Calculated properties

| Compound | System | Theory | Remark | Electromechanical coupling kt² [%] |
|---|---|---|---|---|
| Sc-doped wurtzite AlN with Sc on 20.8% of cation sites | stress-free, one quasi-random Al38Sc10N48 cell | r²SCAN+rVV10 | this method missed its lab check | 13.4 |